Simulation summary

compound  space group  theory  result
Sr19In13  No. 83  DFT-r2SCAN  ρ 4.19 g/cc; energy relative to competing phases 38 meV atom⁻¹; atomisation energy per atom 2.49 eV/atom; density of states at the Fermi level 0.68 per eV per atom
MgPoF6  No. 148  DFT-r2SCAN  ρ 4.86 g/cc; atomisation energy per atom 4.00 eV/atom
Ta3In2C2  No. 194  DFT-r2SCAN  ρ 12.16 g/cc; atomisation energy per atom 6.74 eV/atom; density of states at the Fermi level 0.29 per eV per atom
AgVMoS4  No. 63  DFT-HSE06  theoretical band gap E_g 0.83 eV